* HfN (Fm-3m, no. 225), Sb substitutional on Hf (SbHf), Δμ<sub>i</sub> ≤ 0 and vacancy E<sub>f</sub> ≥ 0 as the only bounds on the rich limits, no limits from other compounds: RPBE on r²SCAN geometries (remark: not checked against measurements) heat of solution of bulk antimony at the Hf-rich limit 6.47 eV, heat of solution of bulk antimony at the N-rich limit 5.70 eV
* otherwise H-passivated (111) surface of Si, band of the antisymmetric Si-H stretch of SiH3 bonded to Si (one mode per cell) at the reacting site after the step Si2H6(g) → Si2H5* + H* (at two neighbouring top atoms (bare Si and bare Si)), slab model with a cell area of 1.2 nm²: rev-vdW-DF2 (remark: not checked against measurements; the product may have lower forms) surface-normal component of the infrared intensity per cell 1.3 km/mol
* hydroxylated m-ZrO<sub>2</sub>(001) with 7.5 bridging OH per nm², reaction O-H* + InMe3 → O-InMe2* + CH4 (first ligand exchange), computational cell spanning 1.07 nm^2: HSE06-D3(BJ)//r²SCAN+rVV10 (remark: not checked against measurements) adsorption energy E<sub>ads</sub> of the reactant (negative = exothermic) -1.27 eV, overall reaction energy ΔE (isolated reactants → isolated products) -2.11 eV, reaction energy at the best site found, after byproduct desorption and relative to the separated reactants -2.12 eV, reaction energy ΔE<sub>r</sub> before product desorption, referenced to the separated reactants -2.39 eV, energy cost of releasing the product molecule from the surface into the gas phase 0.28 eV
* InGaAs2, recoiling As atom, CuAu-ordered zinc blende structure, bonded to 2 Ga and 2 In, 144-atom cell at 0 K, kicked about 3° off [1-1-1], 66° from pointing at a bonded neighbour, on a line that passes 2.3 Å from the As atom 3.7 Å ahead: r²SCAN molecular dynamics (remark: not checked against measurements; from the kinematics of one head-on collision with a free atom) E<sub>min</sub> of Xe ions to transfer E<sub>d</sub> (any surviving defect) 11.2 eV, knock-on threshold E<sub>th</sub> (incident electron energy, any stable defect) 279 keV
* aqueous cleavage of the Si-Si bond of Si(OH)F-Si on an edge of a ten-atom cage cut from silicon and capped with H, as on a (100) face (a cluster model of silicon) by acid hydrolysis with H3O⁺, 3 additional explicit water molecules, 1 M etchant, associative mechanism: PBE0-D3(BJ)/SMD//B3LYP-D4 (remark: this method missed its lab check; probably too high, as the hydronium must stay beside the bond) Gibbs free energy of association of the separated reactants into the reactant complex at 25 °C 22.1 kJ mol⁻¹, activation free energy from the separated reactants to the first transition state (Si–O bond formation) at 25 °C 74.6 kJ mol⁻¹, relative free energy ΔG of the adduct IM1 at 25 °C (separated reactants taken as zero) 65.6 kJ mol⁻¹, relative Gibbs energy of the adduct INT2 (25 °C, separated reactants as zero) 94.7 kJ mol⁻¹, ΔG of the third saddle point relative to separated reactants, breaking of the Si-Si bond, 25 °C 121.7 kJ mol⁻¹, Gibbs free energy change ΔG from the free reactants to the 3rd intermediate (bond broken, central atom bearing a new group) at 25 °C 110.6 kJ mol⁻¹
* amorphous InGaZnO4 of low density (5.53 g/cm³), O atom (neighbours Ga at 1.78 Å (which has 4 O), In at 1.98 Å (4 O); 3.89 Å from the defect) at an O vacancy (charge +2; the missing O was bonded to 3 In and 1 Zn; nearest metals In at 2.2 Å, In at 2.4 Å, In at 2.8 Å, In at 3.3 Å and Zn at 3.5 Å), 1 eV broadening, energy scale calibrated to ZnO's measured peak: LAK with a full core hole on r²SCAN geometries (remark: not checked against measurements; a learned potential made the glass; includes a lasting rearrangement of the glass) O K-edge XANES peak height (absolute cross section, peak 1 of 3) 0.93 Mb, maximum cross-section σ<sub>max</sub> of O K-edge absorption peak 2 of 3 0.73 Mb, O K-edge absorption cross section at the 3rd of 3 peaks 0.45 Mb
* interstitial O in a non-crystalline In-Ga-Zn mixed oxide (In:Ga:Zn = 1:3:2 by moles of metal), where the defect of charge 0 is a peroxide species, first O coordinated to Ga at 1.88 Å and Zn at 2.05 Å, second to Zn at 2.13 Å and In at 2.21 Å: HSE06 (relaxed in HSE06) (remark: a learned potential made the glass; not checked against measurements, and a related check on crystals missed; one site in one model; includes a lasting rearrangement of the glass) (-/0) level's depth below the conduction band minimum 0.64 eV, (2-/-) level's depth below the conduction band minimum 1.56 eV, (2-/0) level relative to the valence band maximum 1.75 eV, (-/0) level relative to the valence band maximum 2.21 eV, (2-/-) level relative to the valence band maximum 1.29 eV
* O vacancy with added H near the Al<sub>2</sub>O<sub>3</sub>/4H-SiC(0001) interface, 0.8 Å into the amorphous Al<sub>2</sub>O<sub>3</sub> from interface 1, the Si face (0001) of 4H-SiC against Al<sub>2</sub>O<sub>3</sub>: r²SCAN (remark: one site in one model; includes a wider rearrangement of the stack; involves a charge that breaks a bond of the interface's own; not checked against measurements) binding energy (positive if bound) relative to interstitial H 4.6 Å into the amorphous Al2O3 (Fermi level at mid-gap of 4H-SiC) -0.35 eV, binding energy (positive if bound) relative to interstitial H 4.6 Å into the amorphous Al2O3 (Fermi level at the CBM of 4H-SiC) -2.64 eV
* unsupported (210) nanosheet comprising 8 cationic layers of antipolar Pbca-HfO<sub>2</sub>, planes indexed using lattice constants 10.0, 5.2, 5.0 Å, after adsorption of 6 H<sub>2</sub>O on each face of the 73 Å² cell: r²SCAN+rVV10 (remark: not checked against measurements) CN_eff (cation layer 1 from the surface, two-face average) 6.8, CN_eff (cation layer 2 from the surface, two-face average) 6.8, CN_eff (cation layer 3 from the surface, two-face average) 6.9, CN_eff (cation layer 4 from the surface, two-face average) 6.9
* interstitial H near the interface of amorphous ZrO2 on amorphous Al2O3, 1.9 Å into the amorphous ZrO2 from interface 2, bonded to 1 O at charge +1, bonded to 2 Zr at charge -1, Fermi level at the VBM of amorphous ZrO2, against H2 molecules: r²SCAN (remark: one site in one model; not checked against measurements) defect formation energy in charge state +1 -2.85 eV, defect formation energy in charge state -1 3.48 eV
* SiO<sub>2</sub>/4H-SiC stack with (0001) and (000-1) interfaces (model 4), Si atom (bonded to 1 F at 1.64 Å and 4 O at 1.68 to 1.74 Å; bonded to the added F; 2.4 Å into the amorphous SiO2 from the interface at the Si face (0001) of 4H-SiC) at a regular C-C bond with added F (charge -1; 0.2 Å into the 4H-SiC from the interface at the Si face (0001) of 4H-SiC) in a stack: r²SCAN ΔSCF on HSE06 geometries (remark: atoms' shifts narrowly missed their lab check; one small model of the interface; the passivant doesn't stay bonded at the defect; the frozen core made Si's shifts 12% too large in test molecules; includes this model's interface dipole) ΔE<sub>B</sub>(Si 2p) relative to the mean E<sub>B</sub> inside the 4H-SiC without the defect 1.75 eV
* ScAl<sub>7</sub>N<sub>8</sub> (Cm, no. 8), Au substitutional on Al (AuAl), ordered alloy, substitution at a 2a site surrounded by 4 nitrogen atoms on average 1.91 Å away, grown to best favour this substitution, with gold and aluminum chemical potentials of 0 and -2.23 eV referenced to the pure elements: r²SCAN with HSE06 band edges (remark: the host itself is unstable; the chemical potentials are unsure; not checked against measurements) defect formation energy at mid-gap 5.17 eV
* bare Mo(110), band of the skeletal bend at N bonded to two C and two Mo (the higher in wavenumber of 2 such; one mode per cell) at the reacting site after the step NMe2* → MeN=CH2* + H* (earlier: NMe2 is adsorbed alone), 1.1 nm² cell: rev-vdW-DF2 (remark: such values missed their lab check in r2SCAN+rVV10; the product may have lower forms) harmonic frequency ω 525 cm⁻¹
* Si(001)–HfO<sub>2</sub> interface, O atom (bonded to 1 H at 0.97 Å, 1 Si at 1.76 Å and 1 Hf at 2.22 Å; bonded to the added H; 0.8 Å into the amorphous HfO2 from the interface) at an O vacancy with added H (charge +3; 0.5 Å into the amorphous HfO2 from the interface) in a stack: HSE (remark: one small model of the interface; includes a wider rearrangement of the stack; atoms move off their sites; the passivant doesn't stay bonded at the defect) IAO partial charge on O in the ground state -0.76 e
* amorphous SiO<sub>2</sub> with a surface F coverage of 4.1 nm⁻², etch step (*O)SiF3 + CF2(g) → SiF3-CF2-*O (CF2 inserting into the Si-O back bond; once the site has reacted with 2 HF), Si centre, initial bonds to F/F/F/O of 1.56/1.57/1.57/1.60 Å, 1.60 Å bond ruptured, surface supercell of 1.45 nm²: HSE06-D3(BJ)//r²SCAN+rVV10 with a CCSD(T) cluster correction (remark: r2SCAN+rVV10 missed its lab check on barriers; one patch of a glass that a learned potential made; one site of one small amorphous model; the surface is metastable, as it has a lower form) barrier height ΔE‡ above the adsorbed pre-reaction complex 1.27 eV, transition-state energy relative to the separated reactants 1.05 eV, activation energy of the reverse reaction 1.10 eV, overall E<sub>a</sub> (max. rise from any state to a later state) 1.27 eV
* amorphous In-Ga-Zn-O (In:Ga:Zn = 2:1:3), O atom (bonded to 1 In, 1 Ga and 2 Zn; 3.53 Å from the defect) at an O vacancy (charge +2; the missing O was bonded to 2 Ga and 1 Zn; nearest metals Ga at 1.4 Å, Zn at 2.2 Å, Ga at 2.5 Å, Zn at 2.7 Å and Zn at 2.8 Å): LAK on r²SCAN geometries (remark: such values missed their lab check; a learned potential made the glass; includes a lasting rearrangement of the glass) C_Q(¹⁷O) 4.20 MHz
* clean Ta(110), ordered monolayer of the amine C8H19N (R-NH2 → RNH2*, R = octyl), 1-molecule cell, 4.35 molecules/nm²: r²SCAN+rVV10 on rev-vdW-DF2 geometries (remark: not checked against measurements) SAM formation energy per molecule vs the unfunctionalized surface and gas-phase precursor (negative if exothermic) -1.64 eV, work function of the bare surface 5.01 eV
* the aqueous cleavage of the Si-N bond of Si(NHSiH3)(OH)2-NHSiH3 (a cluster model of silicon nitride) by H2F3⁻, 3 further explicit waters, etchant at 1 mol/L, associative path: B3LYP-D4/C-PCM (remark: this method missed its lab check; ωB97M-V's Si-N barriers are far below those from measured etch rates) Gibbs energy change at 25 °C on going from the structure at the foot of the ωB97M-V barrier to the one at its top 53.1 kJ mol⁻¹
* Ru (P6<sub>3</sub>/mmc, no. 194), B-H pair (interstitial B and interstitial H), 96-site supercell, B–H distance 2.72 Å, 2 shared host neighbors, B coordinated by 6 Ru and H by 6 Ru: r²SCAN (remark: not checked against measurements) binding energy (positive for attraction) -0.026 eV
* amorphous indium-zinc oxide (1:1 In:Zn), O atom (neighbours Zn at 1.98 Å (which has 5 O), In at 2.07 Å (5 O), In at 2.20 Å (6 O); 2.72 Å from the defect) at interstitial H (charge -1; as H on metal; nearest metals Zn at 1.7 Å, Zn at 1.7 Å, Zn at 2.1 Å, In at 3.4 Å and Zn at 3.5 Å): r²SCAN (remark: not checked against measurements; a learned potential made the glass; usually not the lowest form at this charge; includes a lasting rearrangement of the glass; without the cell's charged background, about 0.2 eV higher per unit of positive charge; with the core hole its sign may differ) initial-state chemical shift of the O 1s binding energy from its mean in the defect-free film -0.88 eV, O 1s BE shift (initial state only, same atom, defective minus pristine) -1.15 eV
* pristine hexagonal La<sub>2</sub>O<sub>3</sub>(0001), etch step HBr(g) → Br (on 2 La) + H (on 1 O), with the surface's La-O formed (HBr splitting its H-Br bond, starting over La and O), in-plane supercell area: 1.20 nm2: r²SCAN+rVV10 (remark: not checked against measurements) E<sub>ads</sub> before reaction (negative = bound) -0.32 eV, reaction energy referenced to the separated reactants -2.11 eV
* Ni(PF<sub>3</sub>)<sub>4</sub>* → Ni(PF<sub>3</sub>)<sub>3</sub>* + PF<sub>3</sub>* on C<sub>2</sub>H<sub>5</sub>-precovered (4.9 nm⁻²) Al/Ni-terminated NiAl(110), periodic surface cell of 1.64 square nanometres: optB88-vdW//rev-vdW-DF2 (remark: the same calculation in rev-vdW-DF2 missed its lab check on clean surfaces' barriers; no saddle was found on the path) barrier along the proposed path, relative to the adsorbed reactant 1.39 eV, highest energy on the proposed pathway, relative to the vapour-phase reactant 0.67 eV, shift in the gas-referenced energy maximum of the proposed path relative to the clean surface 0.10 eV
* hafnon (HfSiO<sub>4</sub>), Ti–vacancy complex (TiHf–VSi), charge -3, spin 1/2, about Cs symmetry, nucleus: Si with 4 O at 1.62 to 1.63 Å, 3.72 Å from the atom with the most spin: HSE (remark: the isotropic part lacks core polarization) ²⁹Si principal hyperfine coupling constant (smallest in magnitude) -23.7 MHz, intermediate-magnitude principal value of the ²⁹Si hyperfine tensor -24.0 MHz, largest-magnitude principal component of A(²⁹Si) -32.6 MHz
* alpha-Al<sub>2</sub>O<sub>3</sub>, Pd substitutional on Al (PdAl), charge -2, spin 1/2, about C1 symmetry, nucleus: Al with 6 O at 1.82 to 2.07 Å, 2.8 Å from the atom with the most spin: DD-PBE0 on HSE06 geometries (remark: the isotropic part lacks core polarization) ²⁷Al isotropic hyperfine coupling constant -3.41 MHz, b(²⁷Al) = (A<sub>∥</sub> − A<sub>iso</sub>)/2 0.78 MHz